Within ωB97M-V//ωB97X-D3(BJ), the gas-phase DEA reaction GeOI2 + e⁻ → GeOI + I⁻ (remark: not checked against measurements) is found to have a thermochemical reaction threshold ΔE(0 K) of -1.01 eV.
the gas-phase dissociative ionization e⁻ + iPrOH → iPr + OH⁺ + 2 e⁻ (parent molecule: isopropanol) was studied in B2GP-PLYP-D3(BJ)//ωB97X-D3(BJ) (remark: this method's mean absolute error is over its lab check's limit), where its thermochemical reaction threshold ΔE(0 K) equals 16.85 eV.